Simulation summary

r2SCAN+rVV10 with HSE06 band edges predicts that cubic TiN(100) on cubic Ag3PO4(100) (remark: this method failed a lab check: a barrier's change between two metals on one substrate) has a Schottky barrier to the conduction band of 0.348 eV and a Schottky barrier to the valence band of 1.42 eV.
r2SCAN+rVV10 with HSE06 band edges predicts that monoclinic Ni3Sn4(100) on triclinic HfZrO4(001) [baddeleyite (001)] (remark: this method failed a lab check: a barrier's change between two metals on one substrate) has a Schottky barrier to the conduction band of 1.36 eV and a Schottky barrier to the valence band of 4.01 eV.
r2SCAN+rVV10 with HSE06 band edges predicts that cubic LaTe(100) on orthorhombic PbCl2(100) (remark: this method failed a lab check: a barrier's change between two metals on one substrate) has a Schottky barrier to the conduction band of 0.309 eV and a Schottky barrier to the valence band of 3.95 eV.
r2SCAN+rVV10 with HSE06 band edges gives tetragonal TaO2(110) on orthorhombic CaSO4(010) (remark: this method failed a lab check: a barrier's change between two metals on one substrate) a Schottky barrier to the conduction band of 3.19 eV and a Schottky barrier to the valence band of 5.03 eV.